With DFT (r2SCAN), we obtain for neutral interstitial Zn (Zn_i) in rhombohedral SnZnO3 (space group R32) (40-atom cell) a greatest distance moved by any host atom of 0.678 Å.
Calculations on neutral H in an interstitial position (H_i) in trigonal PtHfGe (space group P31m) (27-atom cell, from the pure elements) with DFT (PBEsol) yield an E_form of 0.3 eV.
Calculations on tetragonal AlZn2Cu5(100) (space group I4/mmm) (5.6 Å film) with DFT-LDA yield a vacuum work function of 4.4 eV.
Calculations on hexagonal TlMg2(10-10) (space group P-62m) (7.0 Å film) with HSEsol yield a vacuum work function of 4.0 eV.
With SevenNet-l3i5 (machine-learned potential), we obtain for a neutral Li vacancy defect (Vac_Li) in rhombohedral LiF2H (space group R-3m) (32-atom cell, from the pure elements) an E_form of 5.6 eV.
Calculations on tetragonal MnTl2SiSe4(100) (space group I-42m) (4.0 Å film) with r2SCAN+rVV10 (remark: not the ground state; doubtful: it includes the strain energy of another functional's geometry) yield a surface energy per unit area of 0.4 J m⁻².
With WC, we obtain for a neutral Zn vacancy defect (Vac_Zn) in hexagonal ZnNi3Si2 (space group P6/mmm) (36-atom cell, from the pure elements) (remark: doubtful: it includes the strain energy of another functional's geometry) an E_form of 2.1 eV.
With DFT (PBEsol), we obtain for tetragonal ordered Li2S0.5Se0.5(101) (space group P4/mmm) (10.0 Å film) an electron affinity of 1.3 eV.
Calculations on Se substituting for Br in PdBr2 (space group P42/mnm) (6.25% Se) with TM yield a density of electronic states g(E) within roughly 0.4 eV on either side of the Fermi level of 0.527 states/eV per atom.
Calculations on Zn-site Cd (Cd_Zn) in β-ZnC2O4 (1 in 4) with r2SCAN+rVV10 yield a substitution energy E_sub of 0.6 eV.
Calculations on tetragonal Zn3TiSc2 (space group P4/mmm) with PET-MAD-S 1.6 (machine-learned potential) (remark: without LO-TO splitting) yield an ω_max(Γ) of 217 cm⁻¹.
Calculations on tetragonal ordered Hf2Ge0.5Si0.5(101) (space group P4/mcc) (4.1 Å film) with hybrid DFT (HSE06) yield a density of electronic states g(E) within roughly 0.2 eV on either side of the Fermi level of 0.700 states/eV per atom.